Simulation summary

| Formula | Symmetry | Theory | Formation energy [eV per atom] |
|---|---|---|---|
| tetragonal Rh2CrSb | I4/mmm | r²SCAN | -0.36 |
| tetragonal Rb2PdI5Br | I4mm | r2SCAN+rVV10 | -0.92 |
| tetragonal Na3CrO4 | I-42m | r2SCAN+U | -1.91 |
| CsHoZnTe3 | Cmcm | PBE | -1.10 |